crystal, symmetry, system, method, remark, heat of formation [eV atom⁻¹]
monoclinic HfZr₂Se₃Te₃, Cm, "two-dimensional structure, 1 layer", PET-MAD-S 1.6 (machine-learned potential), doubtful: it includes the strain energy of another functional's geometry, -1.29
triclinic MoWRh₄, P1̄, -, BEEF-vdW, doubtful: it includes the strain energy of another functional's geometry, -0.22
orthorhombic TiSe₂, Pca2₁, -, MS0, doubtful: it includes the strain energy of another functional's geometry, -0.97
VCu2, I4/mmm, -, PET-OMat-S (machine-learned potential), -, 0.09